First-principles data

We ran LAK on r2SCAN geometries on an In atom (neighbours O at 2.03, 2.11, 2.21, 2.24 and 2.27 Å; nearest metal Ga at 2.91 Å; 4.86 Å from the defect) at an O vacancy (charge +1; the missing O was bonded to 1 In, 1 Ga and 1 Zn; nearest metals In at 2.3 Å, Zn at 2.3 Å, Ga at 2.6 Å, Zn at 3.2 Å and Zn at 3.4 Å) in amorphous InGaZnO4 of low density (5.53 g/cm³) (remark: a learned potential made the glass; it may ionize in a larger cell) and found that its s-projected atomic spin population (PAW sphere) is 0.003 electrons, its np↑ − np↓ within the atomic PAW sphere is 0.001 electrons and its d component of the site-projected spin magnetisation (PAW sphere) is 0.000 electrons.